Simulation summary

Q: What does PET-OMat-S (machine-learned potential) give for the (100) facet of Ti₂WGe₂ [P4/mbm, #127] (13.2 Å thick film)?
A: The surface energy is 2.1 J/m².